Calculated properties

| formula | system | theory | remark | binding energy of 2 H atoms relative to separate interstitials 4.0 Å into amorphous SiO2 (positive if bound), Fermi level at the amorphous HfO2 valence-band edge [eV] |
|---|---|---|---|---|
| O-deficient site (V_O) with 2 H added, close to the a-HfO2/a-SiO2 interface | distance from interface 1 into the amorphous SiO2: 0.8 Å | HSE06 hybrid DFT | one site in one model; a nearby site is lower; a lower state of another sort isn't counted; the passivant doesn't stay bonded at the defect; an unsure charge correction; not checked against measurements | 1.00 |